According to r²SCAN, Al3NiY (#62) has a current spin polarisation (positive for majority spin) of 0.00 %, a minimum plasma frequency over all directions of 2.28 eV, an intraband plasma frequency maximised over crystal directions of 5.09 eV, a ρλ product of 19.4 10⁻¹⁶ Ω m², a best-axis resistivity scaling figure of merit ρ0 × λ of 9.9 10⁻¹⁶ Ω m² and a resistivity scaling figure of merit ρ0 × λ (worst axis) of 46.1 10⁻¹⁶ Ω m².

According to r²SCAN, Ir4Ni3Ta (#139) has a current spin polarisation (positive for majority spin) of -1 %, a minimum plasma frequency over all directions of 3.32 eV, an intraband plasma frequency maximised over crystal directions of 4.80 eV, a ρλ product of 9.8 10⁻¹⁶ Ω m², a best-axis resistivity scaling figure of merit ρ0 × λ of 8.3 10⁻¹⁶ Ω m² and a resistivity scaling figure of merit ρ0 × λ (worst axis) of 15.4 10⁻¹⁶ Ω m².

According to r²SCAN, Cu4La3 (#63) has a current spin polarisation (positive for majority spin) of 0.00 %, a minimum plasma frequency over all directions of 2.79 eV, an intraband plasma frequency maximised over crystal directions of 2.94 eV, a ρλ product of 18.7 10⁻¹⁶ Ω m², a best-axis resistivity scaling figure of merit ρ0 × λ of 17.9 10⁻¹⁶ Ω m² and a resistivity scaling figure of merit ρ0 × λ (worst axis) of 19.2 10⁻¹⁶ Ω m².

At the r²SCAN level, Al7Ba2Si (#115) shows a current spin polarisation (positive for majority spin) of 0.00 %, a minimum plasma frequency over all directions of 1.36 eV, an intraband plasma frequency maximised over crystal directions of 5.04 eV, a ρλ product of 24.6 10⁻¹⁶ Ω m², a best-axis resistivity scaling figure of merit ρ0 × λ of 17.4 10⁻¹⁶ Ω m² and a resistivity scaling figure of merit ρ0 × λ (worst axis) of 143.3 10⁻¹⁶ Ω m².

At the r²SCAN level, Ho3Fe2Ni7 (R-3m) shows a current spin polarisation (positive for majority spin) of 0.00 %, a minimum plasma frequency over all directions of 1.66 eV, an intraband plasma frequency maximised over crystal directions of 2.18 eV, a ρλ product of 24.8 10⁻¹⁶ Ω m², a best-axis resistivity scaling figure of merit ρ0 × λ of 21.2 10⁻¹⁶ Ω m² and a resistivity scaling figure of merit ρ0 × λ (worst axis) of 37.3 10⁻¹⁶ Ω m².

At the r²SCAN level, dinickel silicide (Ni2Si) (#189) shows a current spin polarisation (positive for majority spin) of 0.00 %, a minimum plasma frequency over all directions of 3.57 eV, an intraband plasma frequency maximised over crystal directions of 4.80 eV, a ρλ product of 14.8 10⁻¹⁶ Ω m², a best-axis resistivity scaling figure of merit ρ0 × λ of 9.5 10⁻¹⁶ Ω m² and a resistivity scaling figure of merit ρ0 × λ (worst axis) of 20.4 10⁻¹⁶ Ω m².

At the r²SCAN level, LaCo8Si5 (I4/mcm) shows a current spin polarisation (positive for majority spin) of 95 %, a minimum plasma frequency over all directions of 1.90 eV, an intraband plasma frequency maximised over crystal directions of 2.28 eV, a ρλ product of 29.4 10⁻¹⁶ Ω m², a best-axis resistivity scaling figure of merit ρ0 × λ of 26.6 10⁻¹⁶ Ω m² and a resistivity scaling figure of merit ρ0 × λ (worst axis) of 37.4 10⁻¹⁶ Ω m².

At the r²SCAN level, HfAl2 (Fd-3m) shows a current spin polarisation (positive for majority spin) of 0.00 %, a minimum plasma frequency over all directions of 2.23 eV, an intraband plasma frequency maximised over crystal directions of 2.23 eV, a ρλ product of 43.9 10⁻¹⁶ Ω m², a best-axis resistivity scaling figure of merit ρ0 × λ of 43.9 10⁻¹⁶ Ω m² and a resistivity scaling figure of merit ρ0 × λ (worst axis) of 43.9 10⁻¹⁶ Ω m².